Computed values

DFT (PBEsol) run on TiVO3 [R-3] (remark: not the ground state) finished: total magnetic moment per atom = 0.26 Bohr magnetons per atom
SCAN run on SRO [Pm3̄m], in the SrHfO₃ lattice finished: total magnetic moment per atom = 0.45 Bohr magnetons per atom; vs experiment: unstrained SrRuO3 (orthorhombic): saturation moment per atom = 0.28 μB (low temperature)
DFT (PBE) run on α-manganese telluride, -1% [11̄00] uniaxial strain finished: total magnetic moment per atom = 0.00 Bohr magnetons per atom
r2SCAN+rVV10 run on Cr₃SiP [P4̄2₁m] (remark: doubtful) finished: total magnetic moment per atom = 0.16 Bohr magnetons per atom
DFT (PBEsol) run on Ni₅PtFe₂ [Pmmm] finished: total magnetic moment per atom = 1.17 Bohr magnetons per atom
DFT (PBE) run on VOS [Cmmm], under 8 GPa finished: total magnetic moment per atom = 0.32 Bohr magnetons per atom
DFT (PBEsol) run on RuSnPb₂O₆ [P4/mmm], under 12 GPa finished: total magnetic moment per atom = 0.09 Bohr magnetons per atom
DFT (PBE) run on Ni₂Pt [I4/mmm], +1.6% [110] uniaxial strain, lateral dimensions fixed finished: total magnetic moment per atom = 0.56 Bohr magnetons per atom